Calculations on SnSi₇C₈ (P-4m2, no. 115) with DD-RSH-CAM yield a computed band gap of 2.13 eV.
Calculations on calcium lanthanum yttrium nitride (Ca₄LaYN₄) (P2/m, no. 10) with DFT-LDA yield a computed band gap of 0.00 eV.
With SCAN+rVV10, we obtain for KAs₄O₆Br (P6/mmm, no. 191) a computed band gap of 3.51 eV.
Calculations on Pt₇Au intermetallic (Fm-3m, no. 225) with AM05 yield a computed band gap of 0.00 eV.
With HSE06 hybrid DFT, we obtain for MgCdSeS (Pmm2, no. 25) a computed band gap of 1.65 eV.
Calculations on Mo3RhAl4 (Cmmm) (on the lattice of Ru3RhAl4) with HISS yield a computed band gap of 0.00 eV.
Calculations on rubidium lithium antimonide (Rb₂LiSb) (F-43m, no. 216) with GW (G0W0 from HSE06) yield a computed band gap of 1.90 eV.
Calculations on hafnium carbide (Hf₂C) (P-31m, no. 162) (using the Ta₂C cell parameters) with r2SCAN meta-GGA yield a computed band gap of 0.00 eV.
With r2SCAN meta-GGA, we obtain for YLaIrZn intermetallic (F-43m, no. 216) a computed band gap of 0.00 eV.
With HISS, we obtain for CaPS₃ (R-3, no. 148) a computed band gap of 4.36 eV.
With DD-r²SCANH, we obtain for Hg₂Zn₄S₃Se₃ (P3m1, no. 156) (uniaxial strain ∥ [0001]: +2%, transverse dimensions constant) a computed band gap of 1.63 eV.
With DFT-LDA, we obtain for At₂Cl (C2, no. 5) a computed band gap of 0.73 eV.